[HSE06] H6MnNa2 (space group Fm-3m): calculated bandgap energy = 4.04 eV
[HSE12s] (110) In2MgRu surface (space group Cmcm), 9.7-Å-thick slab: calculated bandgap energy = 0.00 eV
[HSE06] (101) GeTa2 surface (space group I4/mcm), 8.0-Å-thick slab: calculated bandgap energy = 0.00 eV; vs measured: bulk GeTa2 (phase not stated): band gap 0 eV (a metal, no gap)
[r2SCAN] (010) Ag3Ni2O6Pt surface (space group C2/m), 4.5-Å-thick slab: calculated bandgap energy = 0.00 eV
[HSE06] AgCoZr4 (space group P4/mmm): calculated bandgap energy = 0.00 eV
[HSE12s] ordered RbCl0.8I0.2 (space group C2/m): calculated bandgap energy = 4.95 eV
[LDA] Sn4Sr3Zn2, (110)-oriented slab, approximately 9 Å thick, indexed in the ordered unit cell, with Ge on the outermost Sn sites: calculated bandgap energy = 0.00 eV
[HSE06] (110) InLaMgZn surface (space group F-43m), 5.1-Å-thick slab: calculated bandgap energy = 0.00 eV
[PBEsol] (110) AgRuScY surface (space group P4mm), 9.3-Å-thick slab: calculated bandgap energy = 0.00 eV
[MS-PBEl] La2Rh5B4 (space group Fmmm): calculated bandgap energy = 0.00 eV
[rMGGAC] Au2Bi3 (space group P6_3/mmc): calculated bandgap energy = 0.00 eV
[r2SCAN] (010) BeCd2SeTe2 surface (space group Imm2), 8.5-Å-thick slab: calculated bandgap energy = 1.66 eV